DFT results

LAK on r2SCAN geometries predicts that a Zn atom (bonded to 4 O; to 5 O without the defect; 3.96 Å from the defect) at an O vacancy holding one H (charge +1; as H on metal; the missing O was bonded to 1 In and 2 Ga; nearest metals Ga at 1.5 Å, Ga at 2.0 Å, In at 2.5 Å, In at 3.2 Å and Ga at 3.6 Å) in a-InGaZnO₄ cooled at a rate of 3 × 10¹² K/s (remark: such values missed their lab check; a learned potential made the glass; includes a lasting rearrangement of the glass) has a ⁶⁷Zn C_Q of -26.0 MHz.